First-principles data

| Formula | Space group | System | Method | Remark | Result |
|---|---|---|---|---|---|
| trigonal ordered Sn0.5Ge0.5 | P-3m1, no. 164 | - | DFT-HSE06 | without LO-TO splitting | top zone-centre optical mode 244 cm-1 |
| cubic LiPbRhTi | F-43m, no. 216 | - | DFT-PBEsol | - | atomic volume 15.7 A^3/atom |
| tetragonal Ga3Os | P42/mnm, no. 136 | - | DFT-r2SCAN | - | atomic volume 17.8 A^3/atom |
| tetragonal AuHfPt2 | I4/mmm, no. 139 | +1% biaxial strain parallel to (001), zero out-of-plane strain | DFT-PBEsol | - | DOS near EF (about ±0.2 eV) 0.291 states/eV per atom; average vF 6.782 10⁵ m/s; elastic strain energy 4.838 meV atom⁻¹; average in-plane stress (tensile positive) 4.658 GPa |